Calculated properties

According to transition-state theory on rev-vdW-DF2//r2SCAN+rVV10, the reaction C6H5O* + H* → phenol at a full inhibitor layer of phenol (bound by phenol + OH* → C6H5O* + H2O; 3.6 per nm²) on amorphous Al2O3 with 7.2 OH per nm² (1.11 nm² cell) (remark: r2SCAN+rVV10 missed its lab check on layers' densities and losses; one patch of a glass that a learned potential made; the slab has a lower form) has an Arrhenius Ea of the forward reaction at 250 °C of 0.41 eV, a log10[k₊ (s⁻¹)] for the forward reaction at 250 °C of 8.6, a lg(k_rev/s⁻¹), T = 250 °C of 10.7, an Arrhenius activation energy of the gaseous product's desorption step, 250 °C of 0.65 eV and a log10 of the desorption rate constant of the gaseous product in s⁻¹ at 250 °C of 11.3.
At the transition-state theory on r2SCAN+rVV10 level, the reaction C2H5O* → C2H4O + H* at a full inhibitor layer of ethanol (bound by EtOH + OH* → C2H5O* + H2O; 3.4 per nm²) on amorphous MoO3 slab with a surface OH density of 4.1 per nm², modeling the native oxide on molybdenum (surface cell area 1.46 nm²) (remark: this method missed its lab check on layers' densities and losses; an upper limit; from a constrained structure, not a true saddle; one patch of a glass that a learned potential made; with estimated vibrations) shows an Arrhenius Ea of the forward reaction at 250 °C of 1.17 eV, a log10 A_fwd (pre-exponential in s⁻¹, T = 250 °C) of 13.5 and a log10[k₊ (s⁻¹)] for the forward reaction at 250 °C of 2.2.
According to transition-state theory on rev-vdW-DF2//r2SCAN+rVV10, the reaction BuPO3H2* → BuPO3H2 at a full inhibitor layer of butylphosphonic acid (bound by BuPO3H2 + OH* → PC4H10O3* + H2O; 3.4 per nm²) on amorphous TiO2 with 4.1×10¹⁴ OH/cm² (surface cell area 1.46 nm²) (remark: r2SCAN+rVV10 missed its lab check on layers' densities and losses; from a constrained structure, not a true saddle; one patch of a glass that a learned potential made; with estimated vibrations) has an Arrhenius Ea of the forward reaction at 250 °C of 0.08 eV and a log10[k₊ (s⁻¹)] for the forward reaction at 250 °C of 12.7.
According to transition-state theory on optB88-vdW//r2SCAN+rVV10, the reaction C4H9S* + H* → BuSH at a full inhibitor layer of butanethiol (bound by BuSH + OH* → C4H9S* + H2O; 5.2 per nm²) on amorphous InGaZnO4 with 6.9×10¹⁴ OH/cm² (surface cell area 1.16 nm²) (remark: r2SCAN+rVV10 missed its lab check on layers' densities and losses; one patch of a glass that a learned potential made; the slab has a lower form) has an Arrhenius Ea of the forward reaction at 250 °C of 1.02 eV, a log10[k₊ (s⁻¹)] for the forward reaction at 250 °C of 3.1, a lg(k_rev/s⁻¹), T = 250 °C of 11.9, an Arrhenius activation energy of the gaseous product's desorption step, 250 °C of 0.93 eV and a log10 of the desorption rate constant of the gaseous product in s⁻¹ at 250 °C of 8.8.
At the transition-state theory on rev-vdW-DF2//r2SCAN+rVV10 level, the reaction C2H5S* + H* → EtSH at a full inhibitor layer of ethanethiol (bound by EtSH + OH* → C2H5S* + H2O; 3.3 per nm²) on amorphous HfO2 with 6.7×10¹⁴ OH/cm² (surface cell area 1.19 nm²) (remark: r2SCAN+rVV10 missed its lab check on layers' densities and losses; one patch of a glass that a learned potential made; the reference surface relaxed to a lower form) shows an Arrhenius Ea of the forward reaction at 250 °C of 0.63 eV, a log10[k₊ (s⁻¹)] for the forward reaction at 250 °C of 6.5, a lg(k_rev/s⁻¹), T = 250 °C of 12.5, an Arrhenius activation energy of the gaseous product's desorption step, 250 °C of 1.28 eV and a log10 of the desorption rate constant of the gaseous product in s⁻¹ at 250 °C of 5.0.
According to transition-state theory on rev-vdW-DF2//r2SCAN+rVV10, the reaction CH3O3S* + H* → MeSO3H at a full inhibitor layer of methanesulfonic acid (bound by MeSO3H + NH2* → CH3SO3* + NH3; 3.4 per nm²) on non-crystalline Si3N4 with 4.3 surface NH2 and 4.3 surface NH per square nanometer (surface cell area 1.16 nm²) (remark: r2SCAN+rVV10 missed its lab check on layers' densities and losses; a lower path may exist; its edge-sharing tetrahedra may be unusually reactive; one patch of a glass that a learned potential made; the slab has a lower form) has an Arrhenius Ea of the forward reaction at 250 °C of 3.00 eV, a log10[k₊ (s⁻¹)] for the forward reaction at 250 °C of -15.3 and a lg(k_rev/s⁻¹), T = 250 °C of 12.0.
According to transition-state theory on optB88-vdW//r2SCAN+rVV10, the reaction C2H5S* → C2H5* + S* at a full inhibitor layer of ethanethiol (bound by EtSH → C2H5S* + ½ H2; 5.9 per nm²) on clean (110) facet of Mo (surface cell area 1.54 nm²) (remark: r2SCAN+rVV10 missed its lab check on layers' densities and losses) has an Arrhenius Ea of the forward reaction at 250 °C of 0.63 eV, a log10[k₊ (s⁻¹)] for the forward reaction at 250 °C of 7.2 and a log₁₀ of the forward reaction rate per surface site (s⁻¹) at 250 °C, back reaction ignored of 7.2.
At the transition-state theory on HSE06-D3(BJ)//r2SCAN+rVV10 level, the reaction C4H11O3Si* + H* → C4H10 + H2O3Si* at a full inhibitor layer of butyltrihydroxysilane (bound by Si(nBu)(OH)3 → SiC4H11O3* + H*; 2.8 per nm²) on methylated amorphous SiO2 (a model of SiOCH), with 2.8 Si-CH3 and 1.4 OH per nm² (1.45 nm² cell) (remark: r2SCAN+rVV10 missed its lab check on layers' densities and losses; one patch of a glass that a learned potential made; the slab may have a lower form) shows an Arrhenius Ea of the forward reaction at 250 °C of 2.56 eV, a log10[k₊ (s⁻¹)] for the forward reaction at 250 °C of -11.9 and a lg(k_rev/s⁻¹), T = 250 °C of -21.3.
At the transition-state theory on r2SCAN+rVV10 level, the reaction CH3S* → CH3* + S* at a full inhibitor layer of methanethiol (bound by MeSH → CH3S* + ½ H2; 6.1 per nm²) on clean (111) facet of Cu (surface cell area 1.48 nm²) (remark: this method missed its lab check on layers' densities and losses) shows an Arrhenius Ea of the forward reaction at 250 °C of 1.31 eV, a log10 A_fwd (pre-exponential in s⁻¹, T = 250 °C) of 12.8, a log10[k₊ (s⁻¹)] for the forward reaction at 250 °C of 0.2 and a log₁₀ of the forward reaction rate per surface site (s⁻¹) at 250 °C, back reaction ignored of 0.2.
At the transition-state theory on r2SCAN+rVV10 level, the reaction 2 SiC4H11O3* → SiC4H10O3* + C4H10 + SiH2O3* at a full inhibitor layer of butyltrihydroxysilane (bound by Si(nBu)(OH)3 → SiC4H11O3* + ½ H2; 5.4 per nm²) on clean (110) facet of W (surface cell area 1.48 nm²) (remark: this method missed its lab check on layers' densities and losses; other bonds change too) shows an Arrhenius Ea of the forward reaction at 250 °C of 2.24 eV, a log10 A_fwd (pre-exponential in s⁻¹, T = 250 °C) of 13.9 and a log10[k₊ (s⁻¹)] for the forward reaction at 250 °C of -7.6.
At the transition-state theory on rev-vdW-DF2//r2SCAN+rVV10 level, the reaction C2H5S* → C2H4 + SH* at a full inhibitor layer of ethanethiol (bound by EtSH → C2H5S* + ½ H2; 6.3 per nm²) on clean (0001) facet of Ru (surface cell area 1.57 nm²) (remark: r2SCAN+rVV10 missed its lab check on layers' densities and losses; a higher saddle may lie on the way; the path was followed in a higher electronic state; the saddle covers only part of the step; with estimated vibrations) shows an Arrhenius Ea of the forward reaction at 250 °C of 1.49 eV, a log10[k₊ (s⁻¹)] for the forward reaction at 250 °C of -1.3 and a lg(k_rev/s⁻¹), T = 250 °C of 9.0.
According to transition-state theory on optB88-vdW//r2SCAN+rVV10, the reaction C4H9S* → C4H8 + SH* at a full inhibitor layer of butanethiol (bound by BuSH + OH* → C4H9S* + H2O; 5.6 per nm²) on Cu2O(100) with 5.6 bridging OH/nm² (model of native copper oxide) (surface cell area 1.43 nm²) (remark: r2SCAN+rVV10 missed its lab check on layers' densities and losses) has an Arrhenius Ea of the forward reaction at 250 °C of 2.39 eV, a log10[k₊ (s⁻¹)] for the forward reaction at 250 °C of -9.9, a lg(k_rev/s⁻¹), T = 250 °C of -5.1, an Arrhenius activation energy of the gaseous product's desorption step, 250 °C of 0.53 eV and a log10 of the desorption rate constant of the gaseous product in s⁻¹ at 250 °C of 10.7.